Calculated properties

underdense amorphous InGaZnO₄ of density 5.53 g/cm³, O atom (bonded to 3 In and 1 Zn at 1.98 to 2.40 Å), non-defective cell, melt-quench realization 6 | r2SCAN with semicore states (remark: such values missed their lab check; a learned potential made the glass) | quadrupole coupling C_Q of ¹⁷O 3.90 MHz